DFT results

When N substituting for O (next to 1 W) in WMoO6 (space group P4cc) (1 in 24) is calculated with DFT-PBEsol, the maximum atom-resolved spin moment is 0.414 Bohr magnetons.

We ran DFT (LDA) on a freestanding sheet of PtZrSe₄ (space group P2/m) (2 monolayers) (remark: doubtful: the cells may differ in a second way, such as a distortion that only some of them made, so their differences needn't come from the stated change) and found that its E_vac − E_VBM is 5.64 eV.